{"compound": "C", "space_group": "Fd-3m", "system": "brittle cleavage parallel to the (311) crystallographic plane, cut between atomic planes 0.80 Å apart, reconstructed in a cell of 4.36 × 5.03 Å at 107°", "method": "r²SCAN+rVV10 on r²SCAN geometries", "remark": "not checked against measurements", "relaxed work of separation W_sep for the lowest-energy structure found with r2SCAN (both surfaces combined) [J/m^2]": 10.16}
{"compound": "NbP", "space_group": "I41md", "system": "cleavage on the (001) plane, NbAs-type structure, cut between atomic planes 1.91 Å apart, with Nb outermost on one side and P on the other", "method": "RPBE on rescaled r²SCAN geometries", "remark": "not checked against measurements; the clean faces are a reconstruction, which may need heat to form", "Griffith work of fracture after relaxation in a 1×1 in-plane cell (both fracture surfaces together) [J/m^2]": 2.77}